## ZnEt2 adsorbed on Ir(111), with a quarter layer of O in fcc hollows (2×2), coverage 0.98 per nm², reacted: split into ZnC2H5 (on Ir) and C2H5 (on Ir), 1 Zn-C bond opened
r2SCAN+rVV10 results
summed Bader charge over the original adsorbate atoms: 0.37 e
adsorption-induced work function change: -0.54 eV

## Cl2 adsorbed on bare C54-TiSi2(001), coverage 0.64 per nm², reacted: split into 2 × Cl (on Ti), 1 Cl-Cl bond opened
r2SCAN+rVV10 results
remark: the thin slab distorts; the surface is metastable, as it has a lower form
summed Bader charge over the original adsorbate atoms: -1.27 e
adsorption-induced work function change: 0.63 eV

## HCl adsorbed on the clean TiN(100) surface, coverage 0.86 per nm², reacted: split into Cl (on Ti) and H (on Ti), 1 Cl-H bond opened
r2SCAN+rVV10 results
summed Bader charge over the original adsorbate atoms: -1.19 e
adsorption-induced work function change: 1.34 eV

## SF4/anatase-TiO2(101), clean surface, coverage 0.86 per nm², reacted: split into SF3 (on O) and F (on Ti), 1 S-F bond opened
r2SCAN+rVV10 results
summed Bader charge over the original adsorbate atoms: -0.09 e
adsorbate-induced shift of the vacuum level: 0.47 eV